DFT results

r2SCAN run on monoclinic LaPr3Ga4O12 [No. 6] finished: crystal density = 7.29 g cm⁻³, ΔE vs. competing phases = 0 meV/atom
r2SCAN run on orthorhombic Mn3Co2Te [No. 63] finished: crystal density = 7.54 g cm⁻³, ΔE vs. competing phases = 159 meV/atom, energy of cohesion = 3.74 eV atom⁻¹, DOS at EF = 0.28 per eV per atom
r2SCAN run on trigonal CoNi2Ga3 [No. 164], non-spin-polarized finished: crystal density = 9.04 g cm⁻³, energy of cohesion = 4.03 eV atom⁻¹, DOS at EF = 0.743 per eV per atom
r2SCAN run on Ba12Al14O33 [P1] finished: crystal density = 4.13 g cm⁻³, ΔE vs. competing phases = 42 meV/atom, energy of cohesion = 6.06 eV atom⁻¹
r2SCAN run on Zr4Ni4Sn3Sb [P-43m] finished: crystal density = 7.84 g cm⁻³, ΔE vs. competing phases = -9 meV/atom, energy of cohesion = 5.23 eV atom⁻¹, DOS at EF = 0.27 per eV per atom
r2SCAN run on tetragonal Ta4S [No. 129] finished: crystal density = 14.12 g cm⁻³, energy of cohesion = 7.32 eV atom⁻¹, DOS at EF = 0.624 per eV per atom
r2SCAN run on tetragonal TiWPb [No. 129] finished: crystal density = 11.64 g cm⁻³, energy of cohesion = 5.11 eV atom⁻¹, DOS at EF = 0.561 per eV per atom
r²SCAN+rVV10 run on hexagonal CsW3Te3 [No. 176] finished: crystal density = 8.63 g cm⁻³, ΔE vs. competing phases = -17 meV/atom, energy of cohesion = 5.19 eV atom⁻¹, DOS at EF = 0.15 per eV per atom
r2SCAN run on tetragonal CmSiO4 [No. 141] finished: crystal density = 7.34 g cm⁻³, ΔE vs. competing phases = 101 meV/atom, energy of cohesion = 6.27 eV atom⁻¹, DOS at EF = 0.40 per eV per atom
r2SCAN run on NaNbO2 [P63/mmc] finished: crystal density = 5.64 g cm⁻³, ΔE vs. competing phases = -88 meV/atom, energy of cohesion = 5.76 eV atom⁻¹
r2SCAN run on cubic TaNiAl [No. 216] finished: crystal density = 9.39 g cm⁻³, ΔE vs. competing phases = 109 meV/atom, energy of cohesion = 5.78 eV atom⁻¹
r²SCANh run on Zn16GaGe8Si8As31 [P1] finished: crystal density = 5.02 g cm⁻³
r2SCAN run on rhombohedral KBiO3 [No. 167] finished: crystal density = 6.75 g cm⁻³, energy of cohesion = 3.56 eV atom⁻¹
r2SCAN run on cubic Sc3InN4 [No. 221] finished: crystal density = 5.41 g cm⁻³, ΔE vs. competing phases = 89 meV/atom, energy of cohesion = 5.77 eV atom⁻¹
r2SCAN run on orthorhombic ZnTaNbO6 [No. 60] finished: crystal density = 7.08 g cm⁻³, ΔE vs. competing phases = 11 meV/atom, energy of cohesion = 6.37 eV atom⁻¹
r²SCAN+rVV10 run on Li3Ba3LaSm2O9 [C2221] finished: crystal density = 6.03 g cm⁻³, ΔE vs. competing phases = 21 meV/atom
r2SCAN run on cubic Fe2HfAl [No. 225] finished: crystal density = 9.19 g cm⁻³, ΔE vs. competing phases = 155 meV/atom, energy of cohesion = 5.02 eV atom⁻¹, DOS at EF = 0.90 per eV per atom
r²SCAN+rVV10 run on monoclinic KLiY2Ge2S6 [No. 11] finished: crystal density = 3.20 g cm⁻³, energy of cohesion = 4.63 eV atom⁻¹
r2SCAN run on hexagonal RuIr2 [No. 194] finished: crystal density = 19.21 g cm⁻³, ΔE vs. competing phases = 40 meV/atom, energy of cohesion = 6.85 eV atom⁻¹, DOS at EF = 0.99 per eV per atom
r2SCAN run on tetragonal Ti9MoN10 [No. 83] finished: crystal density = 5.81 g cm⁻³, ΔE vs. competing phases = 24 meV/atom, energy of cohesion = 6.56 eV atom⁻¹, DOS at EF = 0.38 per eV per atom
r2SCAN run on orthorhombic AlAsO4 [No. 65] finished: crystal density = 5.13 g cm⁻³, ΔE vs. competing phases = 10 meV/atom, energy of cohesion = 5.14 eV atom⁻¹; vs experiment: AlAsO4 (alarsite, P3121): density = 3.32 g/cm³
r²SCAN+rVV10 run on tetragonal CsIr4Ga2Si2 [No. 139] finished: crystal density = 10.60 g cm⁻³, ΔE vs. competing phases = 149 meV/atom, energy of cohesion = 5.57 eV atom⁻¹, DOS at EF = 0.39 per eV per atom
r2SCAN run on tetragonal Zr(CN2)2 [No. 136] finished: crystal density = 2.32 g cm⁻³, energy of cohesion = 6.27 eV atom⁻¹
r²SCAN+rVV10 run on tetragonal CsPt3In2Ga2 [No. 99] finished: crystal density = 9.56 g cm⁻³, ΔE vs. competing phases = 163 meV/atom, energy of cohesion = 4.22 eV atom⁻¹, DOS at EF = 0.42 per eV per atom
r2SCAN run on rhombohedral Ca3Si8H [No. 166] finished: crystal density = 2.34 g cm⁻³, ΔE vs. competing phases = 15 meV/atom, energy of cohesion = 4.17 eV atom⁻¹, DOS at EF = 0.14 per eV per atom
r²SCAN+U run on orthorhombic YFe2O5 [No. 36] finished: crystal density = 4.47 g cm⁻³, ΔE vs. competing phases = 161 meV/atom
rev-vdW-DF2 run on trigonal MgSbTe2I [No. 150] finished: crystal density = 5.23 g cm⁻³, ΔE vs. competing phases = 25 meV/atom
r²SCAN+rVV10 run on trigonal Na4Sn3GeP4 [No. 156] finished: crystal density = 3.66 g cm⁻³, energy of cohesion = 3.13 eV atom⁻¹
r2SCAN run on trigonal Cr3Nb9S16 [No. 164] finished: crystal density = 5.07 g cm⁻³, ΔE vs. competing phases = 31 meV/atom, energy of cohesion = 5.36 eV atom⁻¹, DOS at EF = 0.24 per eV per atom
r²SCAN+rVV10 run on KLa5Th2O2 [C2/m] finished: crystal density = 7.19 g cm⁻³, ΔE vs. competing phases = 202 meV/atom, energy of cohesion = 5.12 eV atom⁻¹, DOS at EF = 0.79 per eV per atom
r2SCAN run on LiNb2O3(OH) [P21/m] finished: crystal density = 5.65 g cm⁻³, energy of cohesion = 5.85 eV atom⁻¹
r²SCAN+rVV10 run on antiperovskite Mg3AsN finished: crystal density = 3.64 g cm⁻³, ΔE vs. competing phases = -49 meV/atom, energy of cohesion = 3.58 eV atom⁻¹